We ran r²SCAN+D3(BJ) on tetragonal K2Li2SeTe (space group P4mm) (uniaxial [110] strain of +1.2%) (remark: without LO-TO splitting) and found that its highest zone-center phonon is 356 cm⁻¹. When hexagonal ZrNiGe (space group P63mc) is calculated with PBEsol (remark: without LO-TO splitting), the highest zone-center phonon is 263 cm⁻¹. When tetragonal RbMg4Sb3 (space group P4/mmm) is calculated with HSE06 (remark: without LO-TO splitting), the highest zone-center phonon is 278 cm⁻¹. When rhombohedral Sc2SiTe (space group R-3m) (biaxial ε_∥ = +1%, (10-10) plane) is calculated with HSE06 (remark: without LO-TO splitting), the highest zone-center phonon is 317 cm⁻¹. We ran MACE-MPA-0 (machine-learned potential) on tetragonal Rh4Ni (space group I4/m) (under 10 GPa pressure) (remark: without LO-TO splitting) and found that its highest zone-center phonon is 222 cm⁻¹. When MgScYAl (space group F-43m) is calculated with PBEsol (remark: without LO-TO splitting), the highest zone-center phonon is 259 cm⁻¹. We ran SevenNet-0 (machine-learned potential) on orthorhombic NbRuN2 (space group Pmc21) (remark: without LO-TO splitting) and found that its highest zone-center phonon is 666 cm⁻¹. When β1-Cu3Al (biaxial ε_∥ = +2%, (111) plane) is calculated with PBEsol+D3(BJ) (remark: without LO-TO splitting), the highest zone-center phonon is 325 cm⁻¹.